Calculated properties

1. Mg6S4TeSe in P3: DFT (PBE) (remark: doubtful: it includes the strain energy of another functional's geometry) enthalpy of mixing ΔH_mix from the P31m end members Mg3S2Se and Mg3S2Te -0.744 meV atom⁻¹